First-principles data

[r2SCAN+D3(BJ)-ATM] monoclinic YSc5InN7 (yttrium scandium indium nitride) (Cm, No. 8), carbon-for-nitrogen substitution (C(N)) (site 3 of 7), 1 out of 28 (remark: doubtful: the moment doesn't fit the electron count, so bands are partly filled on this k-mesh): total magnetization of the cell = 0.667 Bohr magnetons, largest atomic spin magnetic moment = 0.207 Bohr magnetons
[r2SCAN+rVV10] tetragonal K3NiO2 (potassium nickel oxide) (P4_2/mnm, No. 136), neutral oxygen self-interstitial (O(i)), supercell of 24 atoms: total magnetization of the cell = 6 Bohr magnetons, largest atomic spin magnetic moment = 1.427 Bohr magnetons